{"formula": "C14H32CaN10O16", "sg": "P-1", "xc": "r2SCAN+rVV10", "conduction-band effective mass along b [mₑ]": 2.7}
{"formula": "RbTa(AsO4)2", "sg": "C2/m", "xc": "r2SCAN meta-GGA", "conduction-band effective mass along b [mₑ]": 0.62, "me*[100] [mₑ]": 0.90, "electron effective mass perpendicular to the ab plane [mₑ]": 22}